r2SCAN run on Li3MnU3S8 (#166) finished: minimum Mn–S interatomic distance = 2.63 Å, minimum Li–S interatomic distance = 2.71 Å, minimum U–S interatomic distance = 2.72 Å
r2SCAN+rVV10 run on C28H24CoN4O10 (#2) finished: minimum H–O interatomic distance = 0.99 Å, minimum H–C interatomic distance = 1.08 Å, minimum C–O interatomic distance = 1.26 Å, minimum N–O interatomic distance = 1.30 Å, C–C nearest-neighbor distance = 1.37 Å, minimum Co–O interatomic distance = 2.05 Å
r2SCAN run on La8Ga2Sb (#12) finished: minimum La–Ga interatomic distance = 3.13 Å, La–La nearest-neighbor distance = 3.19 Å, minimum La–Sb interatomic distance = 3.33 Å
r2SCAN+rVV10 run on NpNBr (#166) finished: minimum Np–N interatomic distance = 2.27 Å, minimum Np–Br interatomic distance = 3.01 Å
r2SCAN+rVV10 run on La8P4Se3 (#12) finished: minimum La–P interatomic distance = 2.94 Å, minimum La–Se interatomic distance = 3.01 Å
r2SCAN run on AgZr(BO3)2 (#15) finished: minimum B–O interatomic distance = 1.35 Å, minimum Zr–O interatomic distance = 2.05 Å, minimum Ag–O interatomic distance = 2.15 Å
r2SCAN run on Ti5Zn4Al (P4/mmm) finished: minimum Ti–Zn interatomic distance = 2.78 Å, Al–Al nearest-neighbor distance = 2.81 Å
r2SCAN run on Sc2Se (#63) finished: minimum Sc–Se interatomic distance = 2.67 Å